DFT results

We ran PBEsol on r²SCAN+rVV10 geometries on a freestanding (001)-oriented monoclinic ZrO2 (P21/c) thin film with a thickness of 6 cation layers (p(2×1), clean surfaces, 1 substitutional Mg at Zr sites with 1 O vacancy per 54 Å² cell, dopants in the surface cation layer) (remark: not checked against measurements) and found that its Mg solution energy with rocksalt MgO as source and monoclinic ZrO2 as sink is 0.104 eV per Mg and its change in E_vac(dopant side) − E_vac(far side) due to doping is -0.53 eV.
We ran r²SCAN+rVV10 on a freestanding (001)-oriented monoclinic HfO2 (P21/c) thin film with a thickness of 6 cation layers (2×1, bare, 1 Mg for Hf and 1 O vacancy per cell (53 Å²), dopants in the cation layer just beneath the outermost one) (remark: not checked against measurements) and found that its Mg solution energy with rocksalt MgO as source and monoclinic HfO2 as sink is 1.177 eV per Mg and its change in E_vac(dopant side) − E_vac(far side) due to doping is 0.53 eV.